At the r2SCAN+D3(BJ) level, SnWS3Se (R3m, No. 160) shows an E_f of -0.46 eV per atom.
According to PET-OMAD-S (machine-learned potential), Pd12InSn2 (I4/m) has an E_f of -0.42 eV per atom.
At the SOGGA11 level, MnRu2Zn (R-3m, No. 166) (remark: doubtful: it includes the strain energy of another functional's geometry) shows an E_f of 0.08 eV per atom.
At the GGA-PBEsol level, Au4Cu2Li3 (C2/m, No. 12) shows an E_f of -0.31 eV per atom.
At the GGA-PBEsol level, Zr5Ga6 (Cmmm, No. 65) shows an E_f of -0.63 eV per atom.
At the DFT-LDA level, CaAgAs (P-6m2, No. 187) shows an E_f of -0.72 eV per atom.
At the MACE-MPA-0+D3(BJ) (machine-learned potential) level, Cu2AlGaO4 (R-3m, No. 166) shows an E_f of -1.85 eV per atom.
At the DFT-LDA level, SnSi6C3Ge4 (Cm, No. 8) (remark: doubtful: it includes the strain energy of another functional's geometry) shows an E_f of 0.18 eV per atom.
According to r²SCAN, BaCoCu2 (R-3m, No. 166) has an E_f of 0.15 eV per atom.
According to SCAN, PbIn2Te4 (I422, No. 97) (remark: doubtful: it includes the strain energy of another functional's geometry) has an E_f of -0.32 eV per atom.
At the r²SCAN level, W7O6F30 (R-3, No. 148) (remark: doubtful: it includes the strain energy of another functional's geometry) shows an E_f of -2.77 eV per atom.
According to N12, TaMoW4 (C2/m) (remark: doubtful: it includes the strain energy of another functional's geometry) has an E_f of -0.06 eV per atom.
According to SevenNet-l3i5 (machine-learned potential), ScAgAlSn (Pmmm) has an E_f of -0.37 eV per atom.
According to r²SCAN, HfTa3C4 (C2/m, No. 12) has an E_f of -0.86 eV per atom.
At the PET-OMat-S (machine-learned potential) level, AuZnAs (P63mc) shows an E_f of -0.10 eV per atom.
According to r²SCAN, CoAu2AgIn2 (R3m, No. 160) has an E_f of 0.06 eV per atom.